Simulation summary

With r2SCAN+rVV10//rev-vdW-DF2, we obtain for Cu(hfac)2 adsorbed on Al/Cu-terminated θ-CuAl2(101) (hfac: hexafluoroacetylacetonate) (remark: the same calculation in rev-vdW-DF2 missed its lab check on binding energies; a bond is so stretched that an adsorbate may be little more than its pieces; some starts fell apart, so it may be short-lived) a harmonic Gibbs free energy of adsorption at 10 Pa and 200 °C of -2.69 eV, a harmonic Gibbs free energy of adsorption at 10 Pa and 300 °C of -2.40 eV and a harmonic Gibbs free energy of adsorption at 10 Pa and 400 °C of -2.11 eV.
With optB88-vdW//rev-vdW-DF2, we obtain for SiI3CH3* on Si/Ti-terminated Ti5Si3(0001) (remark: the same calculation in rev-vdW-DF2 missed its lab check on binding energies; the program warned about an electronic state; some starts fell apart, so it may be short-lived) a harmonic Gibbs free energy of adsorption at 10 Pa and 200 °C of -0.48 eV, a harmonic Gibbs free energy of adsorption at 10 Pa and 300 °C of -0.21 eV and a harmonic Gibbs free energy of adsorption at 10 Pa and 400 °C of 0.06 eV.
Calculations on Al(CH3CH(CH2)CH3)2(Me-amd) adsorbed on Al/Ru-terminated RuAl(110) (Me-amd: N,N'-dimethylacetamidinate) with rev-vdW-DF2 (remark: this method missed its lab check on binding energies) yield a harmonic Gibbs free energy of adsorption at 10 Pa and 200 °C of -0.96 eV, a harmonic Gibbs free energy of adsorption at 10 Pa and 300 °C of -0.59 eV and a harmonic Gibbs free energy of adsorption at 10 Pa and 400 °C of -0.23 eV.
With RPBE//rev-vdW-DF2, we obtain for HCN on Al-terminated NiAl(100) (remark: the same calculation in rev-vdW-DF2 missed its lab check on binding energies) a harmonic Gibbs free energy of adsorption at 10 Pa and 200 °C of -0.46 eV, a harmonic Gibbs free energy of adsorption at 10 Pa and 300 °C of -0.19 eV and a harmonic Gibbs free energy of adsorption at 10 Pa and 400 °C of 0.07 eV.